DFT results

gas-phase reaction HCl + SiH(NH2)3 → H2 + SiCl(NH2)3, second reactant: a molecular model of a hydride on nitride; surface modeled: silicon nitride by transition-state theory with Eckart tunneling on CCSD(T)//ωB97X-D3(BJ) (remark: not checked against measurements) -> log₁₀ of the rate coefficient in cm³ molecule⁻¹ s⁻¹ at 100 °C in the high-pressure limit -27.9, log₁₀ of the rate coefficient in cm³ molecule⁻¹ s⁻¹ at 200 °C in the high-pressure limit -24.8, log₁₀ of the rate coefficient in cm³ molecule⁻¹ s⁻¹ at 300 °C in the high-pressure limit -22.8, log₁₀ of the rate coefficient in cm³ molecule⁻¹ s⁻¹ at 400 °C in the high-pressure limit -21.4
gas-phase reaction H2O + cyclo[OSiH2OSiH2OSiH2] → HOSiH2OSiH2OSiH2OH, second reactant: a molecular model of a siloxane ring of three Si; surface modeled: silica by transition-state theory with Eckart tunneling on ωB97M-V//ωB97X-D3(BJ) (remark: not checked against measurements) -> log₁₀ of the rate coefficient in cm³ molecule⁻¹ s⁻¹ at 100 °C in the high-pressure limit -27.7, log₁₀ of the rate coefficient in cm³ molecule⁻¹ s⁻¹ at 200 °C in the high-pressure limit -24.5, log₁₀ of the rate coefficient in cm³ molecule⁻¹ s⁻¹ at 300 °C in the high-pressure limit -22.4, log₁₀ of the rate coefficient in cm³ molecule⁻¹ s⁻¹ at 400 °C in the high-pressure limit -20.9
gas-phase reaction WCl5 + SiF(OSiH3)3 → WCl4F + SiCl(OSiH3)3, second reactant: a molecular model of a fluoride; surface modeled: silica by transition-state theory with Eckart tunneling on PW6B95-D3(BJ)//ωB97X-D3(BJ) (remark: not checked against measurements; strong spin-orbit coupling is left out) -> log₁₀ of the rate coefficient in cm³ molecule⁻¹ s⁻¹ at 100 °C in the high-pressure limit -26.0, log₁₀ of the rate coefficient in cm³ molecule⁻¹ s⁻¹ at 200 °C in the high-pressure limit -23.9, log₁₀ of the rate coefficient in cm³ molecule⁻¹ s⁻¹ at 300 °C in the high-pressure limit -22.5, log₁₀ of the rate coefficient in cm³ molecule⁻¹ s⁻¹ at 400 °C in the high-pressure limit -21.5
ligand redistribution MoO2Br2(g) + SiH2Cl2(g) → MoH(O)2Br(g) + SiHBrCl2(g) by transition-state theory with Eckart tunneling on PBE0-D3(BJ)//ωB97X-D3(BJ) (remark: not checked against measurements) -> log₁₀ of the rate coefficient in cm³ molecule⁻¹ s⁻¹ at 100 °C in the high-pressure limit -28.6, log₁₀ of the rate coefficient in cm³ molecule⁻¹ s⁻¹ at 200 °C in the high-pressure limit -25.8, log₁₀ of the rate coefficient in cm³ molecule⁻¹ s⁻¹ at 300 °C in the high-pressure limit -23.9, log₁₀ of the rate coefficient in cm³ molecule⁻¹ s⁻¹ at 400 °C in the high-pressure limit -22.6
gas-phase HI activation by Mo(CO)5 through oxidative addition to yield MoHI(CO)5 by transition-state theory with Eckart tunneling on ωB97M-V//ωB97X-D3(BJ) (remark: this method missed its lab check on rates; in ωB97M-V at 300 °C it's limited by collisions, so only an upper bound; part of the path wasn't followed, so the barrier may be higher; one step's saddle wasn't found in DFT; overstated, as the saddle lies below the reactants; may be far slower at low pressure) -> log₁₀ of the rate coefficient in cm³ molecule⁻¹ s⁻¹ at 100 °C in the high-pressure limit -9.6, log₁₀ of the rate coefficient in cm³ molecule⁻¹ s⁻¹ at 200 °C in the high-pressure limit -9.6, log₁₀ of the rate coefficient in cm³ molecule⁻¹ s⁻¹ at 300 °C in the high-pressure limit -9.5, log₁₀ of the rate coefficient in cm³ molecule⁻¹ s⁻¹ at 400 °C in the high-pressure limit -9.5
the gas-phase abstraction Pt(MeCp)(CH3)3 + NH2 → Pt(cyclo[C(CH2)CHCHCHCH])(CH3)3 + NH3 by transition-state theory with Eckart tunneling on PW6B95-D3(BJ)//ωB97X-D3(BJ) (remark: not checked against measurements) -> log₁₀ of the rate coefficient in cm³ molecule⁻¹ s⁻¹ at 100 °C in the high-pressure limit -15.4, log₁₀ of the rate coefficient in cm³ molecule⁻¹ s⁻¹ at 200 °C in the high-pressure limit -15.1, log₁₀ of the rate coefficient in cm³ molecule⁻¹ s⁻¹ at 300 °C in the high-pressure limit -14.9, log₁₀ of the rate coefficient in cm³ molecule⁻¹ s⁻¹ at 400 °C in the high-pressure limit -14.6
the gas-phase reaction HfCpCl3 + cyclo[CH2SiH2CH2SiH2] → Hf(CH2SiH2CH2SiH2(cyclo[CHCHCHCHCH]))Cl3, second reactant: a molecular model of a carbosilane ring of two Si; surface modeled: a low-k organosilicate by transition-state theory with Eckart tunneling on PW6B95-D3(BJ)//ωB97X-D3(BJ) (remark: not checked against measurements; another of the model's groups binds in the highest saddle, which may lie too low) -> log₁₀ of the rate coefficient in cm³ molecule⁻¹ s⁻¹ at 100 °C in the high-pressure limit -44.1, log₁₀ of the rate coefficient in cm³ molecule⁻¹ s⁻¹ at 200 °C in the high-pressure limit -38.2, log₁₀ of the rate coefficient in cm³ molecule⁻¹ s⁻¹ at 300 °C in the high-pressure limit -34.3, log₁₀ of the rate coefficient in cm³ molecule⁻¹ s⁻¹ at 400 °C in the high-pressure limit -31.6
gas-phase reaction MoH2Cp2 + C6H5OH → MoH(OC6H5)Cp2 + H2, second reactant: a molecular model of a phenolic hydroxyl; surface modeled: an oxidised carbon mask, or a resist by transition-state theory with Eckart tunneling on PBE0-D3(BJ)//ωB97X-D3(BJ) (remark: not checked against measurements) -> log₁₀ of the rate coefficient in cm³ molecule⁻¹ s⁻¹ at 100 °C in the high-pressure limit -38.5, log₁₀ of the rate coefficient in cm³ molecule⁻¹ s⁻¹ at 200 °C in the high-pressure limit -33.6, log₁₀ of the rate coefficient in cm³ molecule⁻¹ s⁻¹ at 300 °C in the high-pressure limit -30.4, log₁₀ of the rate coefficient in cm³ molecule⁻¹ s⁻¹ at 400 °C in the high-pressure limit -28.0
gas-phase reaction HfCl4 + Si(NH2)3 → HfCl3 + SiCl(NH2)3, second reactant: a molecular model of a K centre, which is a threefold Si with an unpaired electron; surface modeled: silicon nitride by transition-state theory with Eckart tunneling on ωB97M-V//ωB97X-D3(BJ) (remark: not checked against measurements; in ωB97M-V at 300 °C it's limited by collisions, so only an upper bound; the pair has a much lower bound form, so the molecule may stay on the site instead; another of the model's groups binds in the highest saddle, which may lie too low; overstated, as the saddle lies below the reactants; the pair may be trapped as a complex; strong spin-orbit coupling is left out) -> log₁₀ of the rate coefficient in cm³ molecule⁻¹ s⁻¹ at 100 °C in the high-pressure limit -9.6, log₁₀ of the rate coefficient in cm³ molecule⁻¹ s⁻¹ at 200 °C in the high-pressure limit -9.5, log₁₀ of the rate coefficient in cm³ molecule⁻¹ s⁻¹ at 300 °C in the high-pressure limit -9.7, log₁₀ of the rate coefficient in cm³ molecule⁻¹ s⁻¹ at 400 °C in the high-pressure limit -10.4
ligand redistribution WOCl4(g) + Al(CH3)3(g) → WO(CH3)Cl3(g) + Al(CH3)2Cl(g) by transition-state theory with Eckart tunneling on r2SCAN-D4//ωB97X-D3(BJ) (remark: not checked against measurements; overstated, as the saddle lies below the reactants) -> log₁₀ of the rate coefficient in cm³ molecule⁻¹ s⁻¹ at 100 °C in the high-pressure limit -12.1, log₁₀ of the rate coefficient in cm³ molecule⁻¹ s⁻¹ at 200 °C in the high-pressure limit -12.7, log₁₀ of the rate coefficient in cm³ molecule⁻¹ s⁻¹ at 300 °C in the high-pressure limit -13.1, log₁₀ of the rate coefficient in cm³ molecule⁻¹ s⁻¹ at 400 °C in the high-pressure limit -13.4
protonolysis reaction SiHCl3(g) + CH3OH(g) → SiHCl2OCH3(g) + HCl(g) by transition-state theory with Eckart tunneling on ωB97M-V//ωB97X-D3(BJ) (remark: this method missed its lab check on rates) -> log₁₀ of the rate coefficient in cm³ molecule⁻¹ s⁻¹ at 100 °C in the high-pressure limit -21.4, log₁₀ of the rate coefficient in cm³ molecule⁻¹ s⁻¹ at 200 °C in the high-pressure limit -19.9, log₁₀ of the rate coefficient in cm³ molecule⁻¹ s⁻¹ at 300 °C in the high-pressure limit -18.9, log₁₀ of the rate coefficient in cm³ molecule⁻¹ s⁻¹ at 400 °C in the high-pressure limit -18.2
gas-phase reaction HfCpCl3 + Si(NH2)4 → Hf(NH2)CpCl2 + SiCl(NH2)3, second reactant: a molecular model of an amino group; surface modeled: silicon nitride by transition-state theory with Eckart tunneling on r2SCAN-D4//ωB97X-D3(BJ) (remark: not checked against measurements; the pair has a much lower bound form, so the molecule may stay on the site instead; another of the model's groups binds in the highest saddle, which may lie too low; overstated, as the saddle lies below the reactants) -> log₁₀ of the rate coefficient in cm³ molecule⁻¹ s⁻¹ at 100 °C in the high-pressure limit -15.6, log₁₀ of the rate coefficient in cm³ molecule⁻¹ s⁻¹ at 200 °C in the high-pressure limit -15.9, log₁₀ of the rate coefficient in cm³ molecule⁻¹ s⁻¹ at 300 °C in the high-pressure limit -16.1, log₁₀ of the rate coefficient in cm³ molecule⁻¹ s⁻¹ at 400 °C in the high-pressure limit -16.2
TiBr4 + CH3CH(CH3)OH → Ti(CH3CH(CH3)O)Br3 + HBr (protonolysis, gas phase) by transition-state theory with Eckart tunneling on r2SCAN-D4//ωB97X-D3(BJ) (remark: the same calculation in ωB97M-V missed its lab check on rates) -> log₁₀ of the rate coefficient in cm³ molecule⁻¹ s⁻¹ at 100 °C in the high-pressure limit -15.3, log₁₀ of the rate coefficient in cm³ molecule⁻¹ s⁻¹ at 200 °C in the high-pressure limit -15.2, log₁₀ of the rate coefficient in cm³ molecule⁻¹ s⁻¹ at 300 °C in the high-pressure limit -15.1, log₁₀ of the rate coefficient in cm³ molecule⁻¹ s⁻¹ at 400 °C in the high-pressure limit -15.0
gas-phase reaction Ru(tmm)(CO)2 + Si(OOH)(OSiH3)3 → RuH(OOSi(OSiH3)3)(tmm)(CO)2, second reactant: a molecular model of a hydroperoxide; surface modeled: silica; tmm: trimethylenemethane by transition-state theory with Eckart tunneling on ωB97M-V//ωB97X-D3(BJ) (remark: not checked against measurements; the pair has a much lower bound form, so the molecule may stay on the site instead) -> log₁₀ of the rate coefficient in cm³ molecule⁻¹ s⁻¹ at 100 °C in the high-pressure limit -24.4, log₁₀ of the rate coefficient in cm³ molecule⁻¹ s⁻¹ at 200 °C in the high-pressure limit -22.9, log₁₀ of the rate coefficient in cm³ molecule⁻¹ s⁻¹ at 300 °C in the high-pressure limit -21.9, log₁₀ of the rate coefficient in cm³ molecule⁻¹ s⁻¹ at 400 °C in the high-pressure limit -21.1
the gas-phase ligand exchange Ru(acac)2(CO)2 + SiH2Cl2 → Ru(acac)Cl(CO)2 + SiH2ClOC(CH3)(CHC(CH3)(O)), acac: acetylacetonate by transition-state theory with Eckart tunneling on PBE0-D3(BJ)//ωB97X-D3(BJ) (ωB97X-V for some structures) (remark: not checked against measurements) -> log₁₀ of the rate coefficient in cm³ molecule⁻¹ s⁻¹ at 100 °C in the high-pressure limit -27.7, log₁₀ of the rate coefficient in cm³ molecule⁻¹ s⁻¹ at 200 °C in the high-pressure limit -25.1, log₁₀ of the rate coefficient in cm³ molecule⁻¹ s⁻¹ at 300 °C in the high-pressure limit -23.4, log₁₀ of the rate coefficient in cm³ molecule⁻¹ s⁻¹ at 400 °C in the high-pressure limit -22.2
gas-phase abstraction Ir(EtCp)(chd) + H → Ir(cyclo[C(CH2CH2)CHCHCHCH])(chd) + H2, chd: 1,3-cyclohexadiene by transition-state theory with Eckart tunneling on PBE0-D3(BJ)//ωB97X-D3(BJ) (remark: not checked against measurements) -> log₁₀ of the rate coefficient in cm³ molecule⁻¹ s⁻¹ at 100 °C in the high-pressure limit -14.5, log₁₀ of the rate coefficient in cm³ molecule⁻¹ s⁻¹ at 200 °C in the high-pressure limit -13.8, log₁₀ of the rate coefficient in cm³ molecule⁻¹ s⁻¹ at 300 °C in the high-pressure limit -13.3, log₁₀ of the rate coefficient in cm³ molecule⁻¹ s⁻¹ at 400 °C in the high-pressure limit -12.9
protonolysis reaction TiI4(g) + CH3OH(g) → Ti(CH3O)I3(g) + HI(g) by transition-state theory with Eckart tunneling on PBE0-D3(BJ)//ωB97X-D3(BJ) (remark: the same calculation in ωB97M-V missed its lab check on rates) -> log₁₀ of the rate coefficient in cm³ molecule⁻¹ s⁻¹ at 100 °C in the high-pressure limit -15.5, log₁₀ of the rate coefficient in cm³ molecule⁻¹ s⁻¹ at 200 °C in the high-pressure limit -15.0, log₁₀ of the rate coefficient in cm³ molecule⁻¹ s⁻¹ at 300 °C in the high-pressure limit -14.6, log₁₀ of the rate coefficient in cm³ molecule⁻¹ s⁻¹ at 400 °C in the high-pressure limit -14.3
gas-phase oxidative addition WCp2 + CH3OH → WH(CH3O)Cp2 by transition-state theory with Eckart tunneling on PBE0-D3(BJ)//ωB97X-D3(BJ) (remark: the same calculation in ωB97M-V missed its lab check on rates; needs a change of spin, so may be far slower; may be far slower at low pressure; strong spin-orbit coupling is left out) -> singlet-channel log₁₀[k∞(100 °C)/(cm³ molecule⁻¹ s⁻¹)] -18.2, singlet-channel log₁₀[k∞(200 °C)/(cm³ molecule⁻¹ s⁻¹)] -17.6, singlet-channel log₁₀[k∞(300 °C)/(cm³ molecule⁻¹ s⁻¹)] -17.2, singlet-channel log₁₀[k∞(400 °C)/(cm³ molecule⁻¹ s⁻¹)] -16.8
the gas-phase silylation Al(C2H5)3 + Si2H6 → Al(C2H5)2(SiH3) + SiH3CH2CH3 by transition-state theory with Eckart tunneling on ωB97M-V//ωB97X-D3(BJ) (remark: not checked against measurements) -> log₁₀ of the rate coefficient in cm³ molecule⁻¹ s⁻¹ at 100 °C in the high-pressure limit -32.6, log₁₀ of the rate coefficient in cm³ molecule⁻¹ s⁻¹ at 200 °C in the high-pressure limit -28.9, log₁₀ of the rate coefficient in cm³ molecule⁻¹ s⁻¹ at 300 °C in the high-pressure limit -26.5, log₁₀ of the rate coefficient in cm³ molecule⁻¹ s⁻¹ at 400 °C in the high-pressure limit -24.7
gas-phase reaction Mo(cyclo[CH2CHCHCHCHCHCH])(CO)2 + cyclo[NHSiH2NHSiH2] → MoH(cyclo[CH2CHCHCHCHCHCH])(cyclo[NSiH2NHSiH2])(CO)2, second reactant: a molecular model of a silazane ring of two Si; surface modeled: silicon nitride by transition-state theory with Eckart tunneling on PW6B95-D3(BJ)//ωB97X-D3(BJ) (remark: not checked against measurements; a structure keeps a stray imaginary mode) -> log₁₀ of the rate coefficient in cm³ molecule⁻¹ s⁻¹ at 100 °C in the high-pressure limit -16.5, log₁₀ of the rate coefficient in cm³ molecule⁻¹ s⁻¹ at 200 °C in the high-pressure limit -16.3, log₁₀ of the rate coefficient in cm³ molecule⁻¹ s⁻¹ at 300 °C in the high-pressure limit -16.1, log₁₀ of the rate coefficient in cm³ molecule⁻¹ s⁻¹ at 400 °C in the high-pressure limit -15.9
ligand redistribution NbCl5(g) + AlH3(g) → NbHCl4(g) + AlH2Cl(g) by transition-state theory with Eckart tunneling on r2SCAN-D4//ωB97X-D3(BJ) (remark: not checked against measurements; in ωB97M-V at 300 °C it's limited by collisions, so only an upper bound; overstated, as the saddle lies below the reactants) -> log₁₀ of the rate coefficient in cm³ molecule⁻¹ s⁻¹ at 100 °C in the high-pressure limit -9.4, log₁₀ of the rate coefficient in cm³ molecule⁻¹ s⁻¹ at 200 °C in the high-pressure limit -9.3, log₁₀ of the rate coefficient in cm³ molecule⁻¹ s⁻¹ at 300 °C in the high-pressure limit -9.3, log₁₀ of the rate coefficient in cm³ molecule⁻¹ s⁻¹ at 400 °C in the high-pressure limit -9.2
gas-phase abstraction Rh(MeCp)(chd) + H → Rh(cyclo[C(CH2)CHCHCHCH])(chd) + H2, chd: 1,3-cyclohexadiene by transition-state theory with Eckart tunneling on PBE0-D3(BJ)//ωB97X-D3(BJ) (remark: not checked against measurements) -> log₁₀ of the rate coefficient in cm³ molecule⁻¹ s⁻¹ at 100 °C in the high-pressure limit -13.0, log₁₀ of the rate coefficient in cm³ molecule⁻¹ s⁻¹ at 200 °C in the high-pressure limit -12.7, log₁₀ of the rate coefficient in cm³ molecule⁻¹ s⁻¹ at 300 °C in the high-pressure limit -12.4, log₁₀ of the rate coefficient in cm³ molecule⁻¹ s⁻¹ at 400 °C in the high-pressure limit -12.2
ligand redistribution TiF4(g) + Al(C2H5)3(g) → Ti(C2H5)F3(g) + Al(C2H5)2F(g) by transition-state theory with Eckart tunneling on PW6B95-D3(BJ)//ωB97X-D3(BJ) (remark: not checked against measurements; overstated, as the saddle lies below the reactants) -> log₁₀ of the rate coefficient in cm³ molecule⁻¹ s⁻¹ at 100 °C in the high-pressure limit -9.5, log₁₀ of the rate coefficient in cm³ molecule⁻¹ s⁻¹ at 200 °C in the high-pressure limit -9.6, log₁₀ of the rate coefficient in cm³ molecule⁻¹ s⁻¹ at 300 °C in the high-pressure limit -9.9, log₁₀ of the rate coefficient in cm³ molecule⁻¹ s⁻¹ at 400 °C in the high-pressure limit -10.5
NbF5 + (CH3)3CNH2 → Nb((CH3)3CNH)F4 + HF (protonolysis, gas phase) by transition-state theory with Eckart tunneling on PBE0-D3(BJ)//ωB97X-D3(BJ) (remark: the same calculation in ωB97M-V missed its lab check on rates; the pair may be trapped as a complex) -> log₁₀ of the rate coefficient in cm³ molecule⁻¹ s⁻¹ at 100 °C in the high-pressure limit -19.9, log₁₀ of the rate coefficient in cm³ molecule⁻¹ s⁻¹ at 200 °C in the high-pressure limit -18.7, log₁₀ of the rate coefficient in cm³ molecule⁻¹ s⁻¹ at 300 °C in the high-pressure limit -17.9, log₁₀ of the rate coefficient in cm³ molecule⁻¹ s⁻¹ at 400 °C in the high-pressure limit -17.3
gas-phase CH3CH2I activation by PtCl2(CO) through oxidative addition to yield Pt(C2H5)Cl2I(CO) by transition-state theory with Eckart tunneling on ωB97M-V//ωB97X-D3(BJ) (remark: this method missed its lab check on rates; may be far slower at low pressure; the pair may be trapped as a complex; backside and radical paths weren't searched) -> log₁₀ of the rate coefficient in cm³ molecule⁻¹ s⁻¹ at 100 °C in the high-pressure limit -16.2, log₁₀ of the rate coefficient in cm³ molecule⁻¹ s⁻¹ at 200 °C in the high-pressure limit -15.9, log₁₀ of the rate coefficient in cm³ molecule⁻¹ s⁻¹ at 300 °C in the high-pressure limit -15.7, log₁₀ of the rate coefficient in cm³ molecule⁻¹ s⁻¹ at 400 °C in the high-pressure limit -15.6
the gas-phase protolysis PtCl2(CO)2 + CH3OH → Pt(CH3O)Cl(CO)2 + HCl by transition-state theory with Eckart tunneling on PW6B95-D3(BJ)//ωB97X-D3(BJ) (remark: the same calculation in ωB97M-V missed its lab check on rates; one step's saddle wasn't found in DFT) -> log₁₀ of the rate coefficient in cm³ molecule⁻¹ s⁻¹ at 100 °C in the high-pressure limit -28.2, log₁₀ of the rate coefficient in cm³ molecule⁻¹ s⁻¹ at 200 °C in the high-pressure limit -25.3, log₁₀ of the rate coefficient in cm³ molecule⁻¹ s⁻¹ at 300 °C in the high-pressure limit -23.3, log₁₀ of the rate coefficient in cm³ molecule⁻¹ s⁻¹ at 400 °C in the high-pressure limit -22.0
gas-phase protolysis IrCp(CO)2 + N2H4 → Ir(NH2NH)(CO)2 + CpH by transition-state theory with Eckart tunneling on ωB97M-V//ωB97X-D3(BJ) (remark: this method missed its lab check on rates) -> log₁₀ of the rate coefficient in cm³ molecule⁻¹ s⁻¹ at 100 °C in the high-pressure limit -31.3, log₁₀ of the rate coefficient in cm³ molecule⁻¹ s⁻¹ at 200 °C in the high-pressure limit -27.7, log₁₀ of the rate coefficient in cm³ molecule⁻¹ s⁻¹ at 300 °C in the high-pressure limit -25.4, log₁₀ of the rate coefficient in cm³ molecule⁻¹ s⁻¹ at 400 °C in the high-pressure limit -23.7
gas-phase protolysis Ir(acac)(CO)2 + HCl → IrCl(CO)2 + Hacac, Hacac: acetylacetone (enol), acac: acetylacetonate by transition-state theory with Eckart tunneling on r2SCAN-D4//ωB97X-D3(BJ) (remark: the same calculation in ωB97M-V missed its lab check on rates) -> log₁₀ of the rate coefficient in cm³ molecule⁻¹ s⁻¹ at 100 °C in the high-pressure limit -22.0, log₁₀ of the rate coefficient in cm³ molecule⁻¹ s⁻¹ at 200 °C in the high-pressure limit -20.1, log₁₀ of the rate coefficient in cm³ molecule⁻¹ s⁻¹ at 300 °C in the high-pressure limit -18.8, log₁₀ of the rate coefficient in cm³ molecule⁻¹ s⁻¹ at 400 °C in the high-pressure limit -17.9
gas-phase NH3 activation by Ru(CO)4 through oxidative addition to yield RuH(NH2)(CO)4 by transition-state theory with Eckart tunneling on PBE0-D3(BJ)//ωB97X-D3(BJ) (remark: the same calculation in ωB97M-V missed its lab check on rates; may be far slower at low pressure) -> log₁₀ of the rate coefficient in cm³ molecule⁻¹ s⁻¹ at 100 °C in the high-pressure limit -25.1, log₁₀ of the rate coefficient in cm³ molecule⁻¹ s⁻¹ at 200 °C in the high-pressure limit -22.7, log₁₀ of the rate coefficient in cm³ molecule⁻¹ s⁻¹ at 300 °C in the high-pressure limit -21.1, log₁₀ of the rate coefficient in cm³ molecule⁻¹ s⁻¹ at 400 °C in the high-pressure limit -19.9
gas-phase ligand exchange Pt(CH3)2(cod) + Si2H6 → PtH(CH3)(cod) + CH3SiH2SiH3, cod: 1,5-cyclooctadiene by transition-state theory with Eckart tunneling on ωB97M-V//ωB97X-D3(BJ) (remark: not checked against measurements; part of the path wasn't followed, so the barrier may be higher) -> log₁₀ of the rate coefficient in cm³ molecule⁻¹ s⁻¹ at 100 °C in the high-pressure limit -23.5, log₁₀ of the rate coefficient in cm³ molecule⁻¹ s⁻¹ at 200 °C in the high-pressure limit -21.8, log₁₀ of the rate coefficient in cm³ molecule⁻¹ s⁻¹ at 300 °C in the high-pressure limit -20.7, log₁₀ of the rate coefficient in cm³ molecule⁻¹ s⁻¹ at 400 °C in the high-pressure limit -19.9
the gas-phase ligand exchange Rh(acac)(cod) + Al(CH3)3 → Rh(CH3)(cod) + Al(acac)(CH3)2, acac: acetylacetonate, cod: 1,5-cyclooctadiene by transition-state theory with Eckart tunneling on PW6B95-D3(BJ)//ωB97X-D3(BJ) (remark: not checked against measurements; in ωB97M-V at 300 °C it's limited by collisions, so only an upper bound; one step's saddle wasn't found in DFT; overstated, as the saddle lies below the reactants) -> log₁₀ of the rate coefficient in cm³ molecule⁻¹ s⁻¹ at 100 °C in the high-pressure limit -9.5, log₁₀ of the rate coefficient in cm³ molecule⁻¹ s⁻¹ at 200 °C in the high-pressure limit -9.5, log₁₀ of the rate coefficient in cm³ molecule⁻¹ s⁻¹ at 300 °C in the high-pressure limit -9.5, log₁₀ of the rate coefficient in cm³ molecule⁻¹ s⁻¹ at 400 °C in the high-pressure limit -9.9
gas-phase reaction Si(CH3)3(NHSi(CH3)3) + SiH(OSiH3)3 → SiH(CH3)3 + Si(CH3)3(NHSi(OSiH3)3), second reactant: a molecular model of a hydride; surface modeled: silica by transition-state theory with Eckart tunneling on PBE0-D3(BJ)//ωB97X-D3(BJ) (remark: not checked against measurements) -> log₁₀ of the rate coefficient in cm³ molecule⁻¹ s⁻¹ at 100 °C in the high-pressure limit -34.7, log₁₀ of the rate coefficient in cm³ molecule⁻¹ s⁻¹ at 200 °C in the high-pressure limit -31.2, log₁₀ of the rate coefficient in cm³ molecule⁻¹ s⁻¹ at 300 °C in the high-pressure limit -28.8, log₁₀ of the rate coefficient in cm³ molecule⁻¹ s⁻¹ at 400 °C in the high-pressure limit -27.1